Calculated properties

Compound  System  Functional  Remark  Ir 4f7/2 core-level binding energy relative to E_F (calibrated against one experimental peak) [eV]  Ir 4f7/2 CLS relative to the substrate component [eV]
clean Ir(111) surface  surface Ir atom (bonded to 9 Ir, and to I of the adsorbate; level with the adsorbate-free surface's top heavy atom; one of 6 alike) beside reacted TiI4 (split into I2Ti (on Ir) and 2 × I (on Ir)), surface coverage 0.98 nm⁻²  RPBE ΔSCF on r2SCAN+rVV10 geometries  its lab check passed, but had no case like this; other products may be lower  60.45  -0.36